DFT results

crystal, space group, system, functional, "near-Fermi-level density of states (DOS, window half-width ≈ 0.4 eV) [states/eV per atom]"
orthorhombic Na9Cd2Ag16, Cmmm, closely spaced impurity pair, DFT (r2SCAN), 0.267
cubic Mo3Ir, Pm-3n, -, DFT (LDA), 1.077